monoclinic hafnia (P2_1/c), Hf self-interstitial, charge -1, spin 1/2, about C1 symmetry, nucleus: Hf with 7 O at 2.12 to 2.28 Å and 1 Hf at 2.65 Å, 2.65 Å from the atom with the most spin
functional: PBEsol on HSE06 geometries
remark: hardly checked against measurements for such a metal; the orbital term is left out, and may be large; the isotropic part lacks core polarization
¹⁷⁷Hf isotropic hyperfine parameter a_iso: 50.3 MHz
¹⁷⁷Hf anisotropic hyperfine parameter b (A∥ = a + 2b): 9.24 MHz